Compound	Space group	System	Method	Result
CuCd2F5	Cmcm	-	r²SCAN0	formation energy -2.1 eV/atom
chalcopyrite MgSnAs2	-	-	full matrix elements in PBEsol, on HSE06's bands	electron mobility from full matrix elements 3700 cm²/(V s)
tetragonal Ca1 O6 V3	P42/nmc	-	r²SCAN+U	volume 10 Å³/atom
monoclinic Hg2 O4 Pb1	C2/m	-	DFT (r2SCAN)	computed band gap 0.3 eV
tetragonal In2 P1 Pt8	P4/mmm	(1 1 3)-oriented surface	DFT (r2SCAN)	surface energy 1.5 J/m2
orthorhombic Er1 Ni1 Sn4	Cmmm	(1 3 0)-oriented surface, spin polarization neglected	DFT (r2SCAN)	work function 4.4 eV
columbite calcium metaniobate	-	-	hybrid DFT (HSE06)	computed band gap 5.5 eV
cubic C2 Ge1 O6	Pa-3	-	DFT (r2SCAN)	density 3.44 g/cm³; cohesive energy 5.44 eV/atom
trigonal Al6 B1 Fe10	P-31m	(0001)-oriented surface	DFT (r2SCAN)	work function 3.8 eV
Li2CaBr4	C2/m	-	hybrid DFT (HSE06)	computed band gap 5.9 eV
NaInW2O8	P2/c	-	r²SCAN, of the electrons alone, at long wavelengths	refractive index 2.000; birefringence 0.238
cubic magnesium orthogermanate	Fd-3m	-	HSE06, with r²SCAN's spin-orbit correction	computed band gap in the photodiode 5.21 eV
monoclinic Fe3 Mn2	C2/c	(0 1 0)-oriented surface	DFT (r2SCAN)	surface energy 2.0 J/m2
tetragonal Bi2 La4 O1	I4/mmm	-	DFT (r2SCAN)	density 7.78 g/cm³; energy above competing phases 87 meV/atom; cohesive energy 4.89 eV/atom; states at Fermi level 0.61 per eV per atom
monoclinic C3 Hf8 N4	C2/m	-	r²SCAN, from the Fermi surface	mean plasma frequency 3.85 eV
hexagonal As1 Hf6 Sn2	P-62m	gap: HSE06, wavelength: 365, period: 100, width: 30, height: 250	r²SCAN, with independent particles	film's refractive index n at 365 nm 2.67; film's extinction coefficient k at 365 nm 2.27